DFT results

DFT-r2SCAN gives an In atom (bonded to 5 O; 3.30 Å from the defect) at interstitial H (charge -1; as H on metal; nearest metals Zn at 1.7 Å, In at 1.9 Å, Zn at 2.3 Å, In at 2.7 Å and In at 3.3 Å) in amorphous In-Ga-Zn oxide (In:Ga:Zn = 3:1:1) (remark: not checked against measurements; a learned potential made the glass; usually not the lowest form at this charge; includes a lasting rearrangement of the glass; without the cell's charged background, about 0.2 eV higher per unit of positive charge; with the core hole its sign may differ) an In 1s binding energy shift without final-state effects, relative to the In average in the defect-free film of 0.39 eV and an In 1s binding energy shift without final-state effects, relative to the same atom in the absence of the defect of -0.07 eV.
DFT (LDA) predicts that perovskite BaTiO3 ((001) film clamped to the lattice of SrRuO3, space group P4mm, pseudocubic axes a ≤ b, single domain at 0 K and fixed strain) (remark: the same calculation in r2SCAN+rVV10 missed its lab check; the cell is polar, so this may be a frozen ferroelectric's response) has an out-of-plane differential permittivity averaged over fields from −1 to +1 MV/cm of 26.1, a change in out-of-plane polarization from 0 to 1 MV/cm, for the stiffer sign of the field of 2.15 μC cm⁻² and an electrostatic energy density stored at 1 MV/cm in the dielectrically stiffer direction along the film normal of 1.08 J/cm³.